## Σ55 (9-52)[11-2] symmetric tilt grain boundary in fcc Al
DFT-r2SCAN results
remark: not checked against measurements
work of separation to the crystal's plain, relaxed faces: 1.61 J/m²
work of cleaving the perfect crystal on the boundary's planes: 2.26 J/m²